First-principles data

With r2SCAN-D4//PBE0-D3(BJ), we obtain for the gas-phase reaction Nb(iBu)Cl4 → NbCl4 + iBu (remark: not checked against measurements) a bond dissociation energy at 298 K (as an enthalpy) of 151.4 kJ/mol.
Calculations on the gas-phase reaction Cr(CO)5(NMe3) → Cr(CO)4(NMe3) + CO with CCSD(T)//PBE0-D3(BJ) (remark: the program warned about an electronic state) yield a bond dissociation energy at 298 K (as an enthalpy) of 141.7 kJ/mol.
Calculations on the gas-phase reaction YCl2(NEtMe) → YCl2 + NEtMe with CCSD(T)//PBE0-D3(BJ) (remark: not checked against measurements) yield a bond dissociation energy at 298 K (as an enthalpy) of 375.3 kJ/mol.
With CCSD(T)//PBE0-D3(BJ), we obtain for the gas-phase reaction ScCl2(NHMe) → ScCl2 + NHMe (remark: not checked against measurements) a bond dissociation energy at 298 K (as an enthalpy) of 406.5 kJ/mol.
Calculations on the gas-phase reaction Cu(hfac)(C2Me2) → Cu(hfac) + butyne (C2Me2: 2-butyne, butyne: 2-butyne, hfac: hexafluoroacetylacetonato) with ωB97M-V//PBE0-D3(BJ) (remark: this method missed its lab check) yield a bond dissociation energy at 298 K (as an enthalpy) of 159.0 kJ/mol, a reaction Gibbs energy, Δ_rG, at T = 298 K and p = 1 bar of 110 kJ/mol, a reaction Gibbs energy, Δ_rG, at T = 500 K and p = 1 bar of 74 kJ/mol and a reaction Gibbs energy, Δ_rG, at T = 700 K and p = 1 bar of 38 kJ/mol.
With PBE0-D3(BJ), we obtain for the gas-phase reaction Fe(CO)4(SMe2) → Fe(CO)4 + Me2S (remark: this method missed its lab check; a ground state's spin is unsure) a bond dissociation energy at 298 K (as an enthalpy) of 117.3 kJ/mol and an entropy of reaction, ΔS_rxn (T = 298 K, P = 1 bar) of 194 J/(mol K).
With PBE0-D3(BJ), we obtain for the gas-phase reaction Ba(NMe2)2 → Ba(NMe2) + NMe2 (remark: not checked against measurements) a bond dissociation energy at 298 K (as an enthalpy) of 247.8 kJ/mol and an entropy of reaction, ΔS_rxn (T = 298 K, P = 1 bar) of 171 J/(mol K).
With CCSD(T)//PBE0-D3(BJ), we obtain for the gas-phase reaction Li(hfac) → Li + hfac (hfac: hexafluoroacetylacetonato) (remark: not checked against measurements) a bond dissociation energy at 298 K (as an enthalpy) of 529.7 kJ/mol.
Calculations on the gas-phase reaction ZnMe(OSiH3) → Zn(OSiH3) + Me with ωB97M(2)//PBE0-D3(BJ) (remark: the same calculation in ωB97M-V missed its lab check) yield a bond dissociation energy at 298 K (as an enthalpy) of 324.8 kJ/mol.
Calculations on the gas-phase reaction Mo(OH)5 → Mo(OH)4 + OH with r2SCAN-D4//PBE0-D3(BJ) (remark: not checked against measurements) yield a bond dissociation energy at 298 K (as an enthalpy) of 372.9 kJ/mol.
Calculations on the gas-phase reaction ZrH → Zr + H with ωB97M-V//PBE0-D3(BJ) (remark: not checked against measurements; spin-orbit coupling is treated only roughly; a ground state's spin is unsure) yield a bond dissociation energy at 298 K (as an enthalpy) of 247.8 kJ/mol, a reaction Gibbs energy, Δ_rG, at T = 298 K and p = 1 bar of 224 kJ/mol, a reaction Gibbs energy, Δ_rG, at T = 500 K and p = 1 bar of 207 kJ/mol and a reaction Gibbs energy, Δ_rG, at T = 700 K and p = 1 bar of 189 kJ/mol.
With PBE0-D3(BJ), we obtain for the gas-phase reaction ZrMe(OMe)3 → ZrMe(OMe)2 + OMe (remark: not checked against measurements) a bond dissociation energy at 298 K (as an enthalpy) of 470.9 kJ/mol and an entropy of reaction, ΔS_rxn (T = 298 K, P = 1 bar) of 179 J/(mol K).
Calculations on the gas-phase reaction Co(acac)(CO)2 → Co(CO)2 + acac (acac: acetylacetonato) with ωB97M(2)//PBE0-D3(BJ) (remark: not checked against measurements; far from the other functionals; a ground state's spin is unsure) yield a bond dissociation energy at 298 K (as an enthalpy) of 312.1 kJ/mol.
Calculations on the gas-phase reaction Si(NHiPr)(NMe2)3 → Si(NMe2)3 + NHiPr with r2SCAN-D4//PBE0-D3(BJ) (remark: not checked against measurements) yield a bond dissociation energy at 298 K (as an enthalpy) of 406.2 kJ/mol.
With CCSD(T)//PBE0-D3(BJ), we obtain for the gas-phase reaction CoCl2(NHMe2) → CoCl2 + HNMe2 a bond dissociation energy at 298 K (as an enthalpy) of 135.4 kJ/mol.
Calculations on the gas-phase reaction B(NMe2)(OH)2 → B(NMe2)(OH) + OH with PBE0-D3(BJ) (remark: not checked against measurements) yield a bond dissociation energy at 298 K (as an enthalpy) of 578.7 kJ/mol and an entropy of reaction, ΔS_rxn (T = 298 K, P = 1 bar) of 161 J/(mol K).
Calculations on the gas-phase reaction InEtCl2 → InEtCl + Cl with ωB97M-V//PBE0-D3(BJ) (remark: not checked against measurements) yield a bond dissociation energy at 298 K (as an enthalpy) of 384.6 kJ/mol, a reaction Gibbs energy, Δ_rG, at T = 298 K and p = 1 bar of 342 kJ/mol, a reaction Gibbs energy, Δ_rG, at T = 500 K and p = 1 bar of 312 kJ/mol and a reaction Gibbs energy, Δ_rG, at T = 700 K and p = 1 bar of 282 kJ/mol.
With ωB97M-V//PBE0-D3(BJ), we obtain for the gas-phase reaction Hf(NMe2)3(OSiMe3) → Hf(NMe2)3 + OSiMe3 (remark: not checked against measurements) a bond dissociation energy at 298 K (as an enthalpy) of 590.5 kJ/mol, a reaction Gibbs energy, Δ_rG, at T = 298 K and p = 1 bar of 537 kJ/mol, a reaction Gibbs energy, Δ_rG, at T = 500 K and p = 1 bar of 498 kJ/mol and a reaction Gibbs energy, Δ_rG, at T = 700 K and p = 1 bar of 458 kJ/mol.
Calculations on the gas-phase reaction WBr2 → WBr + Br with ωB97M-V//PBE0-D3(BJ) (remark: a ground state's spin is unsure) yield a bond dissociation energy at 298 K (as an enthalpy) of 368.1 kJ/mol, a reaction Gibbs energy, Δ_rG, at T = 298 K and p = 1 bar of 335 kJ/mol, a reaction Gibbs energy, Δ_rG, at T = 500 K and p = 1 bar of 311 kJ/mol and a reaction Gibbs energy, Δ_rG, at T = 700 K and p = 1 bar of 287 kJ/mol.
Calculations on the gas-phase reaction RhCp(CO)(SMe2) → RhCp(CO) + Me2S with r2SCAN-D4//PBE0-D3(BJ) (remark: not checked against measurements; the program warned about an electronic state; a ground state's spin is unsure) yield a bond dissociation energy at 298 K (as an enthalpy) of 183.0 kJ/mol.
With r2SCAN-D4//PBE0-D3(BJ), we obtain for the gas-phase reaction SiF3Br → SiF2Br + F a bond dissociation energy at 298 K (as an enthalpy) of 645.4 kJ/mol.
With r2SCAN-D4//PBE0-D3(BJ), we obtain for the gas-phase reaction MoO2Cl2(thf) → MoO2Cl2 + THF (thf: tetrahydrofuran) (remark: this method missed its lab check) a bond dissociation energy at 298 K (as an enthalpy) of 48.1 kJ/mol.
With ωB97M-V//PBE0-D3(BJ), we obtain for the gas-phase reaction BiMe2F → BiMe2 + F (remark: not checked against measurements) a bond dissociation energy at 298 K (as an enthalpy) of 419.7 kJ/mol, a reaction Gibbs energy, Δ_rG, at T = 298 K and p = 1 bar of 381 kJ/mol, a reaction Gibbs energy, Δ_rG, at T = 500 K and p = 1 bar of 355 kJ/mol and a reaction Gibbs energy, Δ_rG, at T = 700 K and p = 1 bar of 328 kJ/mol.
Calculations on the gas-phase reaction GaMe3(NH3) → GaMe3 + NH3 with ωB97M(2)//PBE0-D3(BJ) (remark: this method missed its lab check) yield a bond dissociation energy at 298 K (as an enthalpy) of 67.0 kJ/mol.